Within r2SCAN+rVV10, Al(acac)3 adsorbed on α-cristobalite SiO2(101) with 4.9 single silanols per nm² (coverage 0.61 per nm², intact) (remark: this method missed its lab check) is found to have an adsorption energy E_ads (negative = exothermic) of -1.49 eV.